Calculated properties

Formula  Symmetry  Functional  Remark  Squared Drude plasma energy (along a) [eV²]  Squared Drude plasma energy (along b) [eV²]  Squared Drude plasma energy (along c) [eV²]
Pd$_{3}$Be  Cmcm  DFT (PBEsol)  not checked against measurements  37.0  22.7  17.5